{"compound": "amorphous SiO2 with 4.1 OH per nm²", "system": "bis(acetylacetonato)dicarbonylruthenium adsorbed on a full inhibitor layer of (dimethylamino)trimethylsilane (bound by SiMe3(NMe2) + H* → SiC3H9* + C2H7N; 2.8 per nm²), 1.45 nm² cell", "method": "transition-state theory on r2SCAN+rVV10", "remark": "not checked against measurements; one patch of a glass that a learned potential made; the slab has a lower form; with estimated vibrations", "activation energy for molecular desorption from the Arrhenius equation at 250 °C [eV]": 0.69, "log10 of the prefactor of molecular desorption in s⁻¹ at 250 °C": 18.7, "common logarithm of k_des in s⁻¹ for the molecularly adsorbed species leaving intact at 150 °C": 10.4, "common logarithm of k_des in s⁻¹ for the molecularly adsorbed species leaving intact at 250 °C": 12.0, "common logarithm of k_des in s⁻¹ for the molecularly adsorbed species leaving intact at 350 °C": 13.1}
{"compound": "amorphous HfO2 with 6.7 OH per nm²", "system": "reaction O-H* + MoO2Cl2 → O-MoO2Cl* + HCl at a full inhibitor layer of (dimethylamino)trimethylsilane (bound by SiMe3(NMe2) + H* → SiC3H9* + C2H7N; 2.5 per nm²), less one molecule per cell,, 1.19 nm² cell, gas at 10 Pa", "method": "transition-state theory on r2SCAN+rVV10", "remark": "not checked against measurements; one patch of a glass that a learned potential made; with estimated vibrations", "activation energy for reaction out of the adsorbed state from the Arrhenius equation at 400 °C [eV]": 0.76, "log10 A (s⁻¹), reaction from the adsorbed state, 400 °C": 13.2, "log10 of the forward rate constant from the adsorbed state (s⁻¹) at 400 °C": 7.5, "log10 k_r (reverse reaction, k_r in s⁻¹) at 400 °C": 10.1, "activation energy from the local Arrhenius slope for gaseous product desorption at 400 °C [eV]": 0.34, "log10 of the pre-exponential factor for product desorption in s⁻¹ at 400 °C": 15.7}
{"compound": "gas-phase ligand exchange Cu(Me-amd) + AlCl3 → CuCl + Al(Me-amd)Cl2", "system": "Me-amd: N,N'-dimethylacetamidinate", "method": "PBE0-D3(BJ)//ωB97X-D3(BJ)", "remark": "not checked against measurements", "enthalpy of reaction at 298 K [kJ mol⁻¹]": -147.6}
{"compound": "reaction MoCp2* → Mo(Cp)* + (Cp)* on Mo(110)", "method": "harmonic transition-state theory on RPBE//rev-vdW-DF2", "log10 of the forward rate constant in s⁻¹ at 200 °C": 11.0, "log10 of the forward rate constant in s⁻¹ at 300 °C": 11.4, "log10 of the forward rate constant in s⁻¹ at 400 °C": 11.8, "300 °C reverse rate constant per site at unit coverages, log10(k/s⁻¹)": 12.7}
{"compound": "InGaZnO4 (R3m) containing 1.4×10²¹ cm⁻³ of Ti_Zn defects (11.1% of Zn sites)", "system": "Ga and Zn on separate crystal planes, periodically arranged neutral dopants, cell fixed to the undoped r2SCAN one, spin-orbit interaction omitted", "method": "r2SCAN", "remark": "the same calculation in HSE06 missed its lab check; the Fermi level is uncertain; dopant states pin the Fermi level, so the carrier count is an estimate", "Fermi level relative to the valence band maximum [eV]": 3.322, "energy upshift ΔE of the fundamental absorption edge [eV]": 1.600}
{"compound": "beta-ZrSi", "method": "PBEsol", "remark": "not checked against measurements", "ρλ along the a axis at constant λ [×10⁻¹⁶ Ω m²]": 25.3, "ρ₀λ product along b (constant mean free path approximation) [×10⁻¹⁶ Ω m²]": 22.7, "product of bulk resistivity and electron mean free path for current along c, with constant mean free path [×10⁻¹⁶ Ω m²]": 20.7, "orientation-averaged ρ₀λ figure of merit in the constant-mean-free-path approximation [×10⁻¹⁶ Ω m²]": 22.7}
{"compound": "non-crystalline InGaZnO4", "system": "O atom (bonded to 1 In and 2 Ga; 2.91 Å from the defect) at an O vacancy holding two H (charge 0; as one H on metal and a hydroxyl; the missing O was bonded to 3 In; nearest metals In at 2.0 Å, In at 2.1 Å, In at 2.3 Å, Zn at 3.0 Å and Zn at 3.2 Å)", "method": "LAK on r2SCAN geometries", "remark": "such values missed their lab check; a learned potential made the glass; it may ionize in a larger cell; includes a lasting rearrangement of the glass", "nuclear quadrupole coupling constant C_Q of ¹⁷O [MHz]": 5.37}
{"compound": "clean Ru(0001) surface", "system": "reaction Hf(NMe2)4 → C8H23HfN4* + H* (by C-H scission; Hf(NMe2)4 = tetrakis(dimethylamido)hafnium) at a full inhibitor layer of aniline (bound by aniline → C6H6N* + ½ H2; 1.9 per nm²), less one molecule per cell,, simulation cell cross-section 1.57 nm²", "method": "optB88-vdW//r2SCAN+rVV10", "remark": "not checked against measurements", "apparent activation energy relative to the separated reactants [eV]": -1.80, "reaction barrier from the adsorbed state [eV]": 0.55, "shift of the transition-state energy by the inhibitor, inhibited less uninhibited surface, each at its best site [eV]": 0.93, "reaction energy before product desorption, relative to the separated reactants [eV]": -2.77}
{"compound": "AlN", "system": "ruthenium replacing aluminum, most favourable atomic arrangement for each defect charge", "method": "HSE06", "remark": "not checked against measurements", "ΔE_form at ε_vol = -1.5% (hydrostatic), q = +1, E_F at VBM [meV]": 69, "ΔE_form at ε_vol = +1.5% (hydrostatic), q = +1, E_F at VBM [meV]": -67, "strain-induced shift in formation energy under -2% in-plane biaxial strain on (001), q = +1, E_F = E_VBM [meV]": 50, "strain-induced shift in formation energy under +2% in-plane biaxial strain on (001), q = +1, E_F = E_VBM [meV]": -42, "E_form(ε = -1%) − E_form(ε = 0), uniaxial σ ∥ [100], q = +1, E_F = E_V, lowest-energy orientation [meV]": 4, "E_form(ε = +1%) − E_form(ε = 0), uniaxial σ ∥ [100], q = +1, E_F = E_V, lowest-energy orientation [meV]": -7}
{"compound": "peroxide O-O dimer (self-trapped holes, defect charge +2) in amorphous In-Ga-O (2:1 In:Ga)", "system": "within a few Å of an O site at the valence band maximum, originally coordinated to three In atoms at 2.02, 2.07 and 2.14 Å, Fermi level at the CBM, referenced to the defect-free film", "method": "r2SCAN", "remark": "a learned potential made the glass; not checked against measurements, and a related check on crystals missed; one site in one model", "formation energy in charge state +2 [eV]": 2.65}
{"compound": "Si(100)-(2×1), with one Cl on each dimer atom", "system": "etch step Cl2(g) → Cl (on the site's neighbour Si) + Cl (on the site's own Si), with the surface's Si-Si parted (the first reaction of Cl2 near the Si-O back bond of (*O)(*Si)(*SiCl)SiCl; O inserted in one of its back bonds), 1.18 nm² cell", "method": "HSE06-D3(BJ)//r2SCAN+rVV10", "remark": "its k-points omit Γ, so the gap may be too wide", "theoretical E_g of the thin slab before reaction, surface states included [eV]": 2.16, "E_HOMO − E_vac of the slab before reaction [eV]": -6.61, "slab conduction band minimum (CBM) including surface states, relative to vacuum, before reaction [eV]": -4.45, "theoretical thin-slab energy gap at the reaction saddle point, taking surface states into account [eV]": 1.70, "theoretical thin-slab band gap including surface states with the products adsorbed [eV]": 2.12}
{"compound": "amorphous BN with sp² bonding", "system": "one N2 molecule, at one cell's bottleneck, in a ring of 5 B and 5 N atoms, centred 1.93 Å from the nearest atom of the undisturbed glass, closest contact N to B 1.95 Å, at the transition state", "method": "r2SCAN+rVV10", "remark": "the glass is a bond-switching model; for the intact gas, which may also react with the glass", "QTAIM charge of the molecule [e]": -0.27, "intramolecular bond distance [Å]": 1.137, "Δr_max of the host atoms [Å]": 0.43, "deformation energy of the glass [eV]": 0.97}